* MgPd6Pt (Fm-3m): r2SCAN elastic constant (C11) 218 GPa, elastic constant (C12) 160 GPa, elastic constant (C44) 79.0 GPa
* ZrPdAl<sub>5</sub> (P4/mmm): r2SCAN mean interband ε2 from 800 to 2500 nm 23
* CeNi2Ge2 (I4/mmm): r2SCAN field gradient Vzz (Ni) 0.88 ×10²¹ V/m², field gradient's asymmetry (Ni) 0.00, quadrupole coupling size (Ni) 3.45 MHz, highest NQR line (Ni) 1.72 MHz, field gradient Vzz (Ge) 8.45 ×10²¹ V/m², field gradient's asymmetry (Ge) 0.00
* Zr<sub>2</sub>PdZn (P4/mmm): r2SCAN states at the Fermi level per eV per atom of its element (Zr 4d) 0.98, states at the Fermi level per eV per atom of its element (Pd 4d) 0.25, states at the Fermi level per eV per atom of its element (Zn 3d) 0.012
* AgGeSiP<sub>3</sub> (Cm): r2SCAN elastic constant (C46) -13.9 GPa
* KCu<sub>2</sub>NbSe<sub>4</sub> (Ama2): r2SCAN with spin–orbit coupling valence spin splitting 0.00 meV, conduction spin splitting 1 meV
* Tl<sub>3</sub>Pb<sub>2</sub>TaS<sub>6</sub> (C2/m): r2SCAN+rVV10 volume 25 Å³ per atom
* TiCoB (Pnma): r2SCAN electrons per atom (filled shells, Ti 3d) 2.8, band centre from the Fermi level (filled shells, Ti 3d) -2.31 eV, electrons per atom (filled shells, Co 3d) 7.8, band centre from the Fermi level (filled shells, Co 3d) -2.22 eV, electrons per atom (filled shells, B 2p) 2.8, band centre from the Fermi level (filled shells, B 2p) -3.44 eV